Computed values

With r²SCAN, we obtain for MgZn2Cd2Te5 in P1 a calculated electronic band gap of 1.7 eV.
Calculations on orthorhombic ReMoB₂ in Amm2 with HSE06 yield a frequency of the lowest Γ-point optical mode (negative values denote imaginary frequencies) of 145.2 cm⁻¹.
With AM05, we obtain for rhombohedral Y₂TeH₄ in R3̄m a hole effective mass mh* harmonically averaged over directions of 0.103 m0.
With r²SCAN, we obtain for orthorhombic Ba₂Mg₂AlGa₅ in C222 an average nearest-neighbor distance around Al (CN = 4) of 2.748 Å.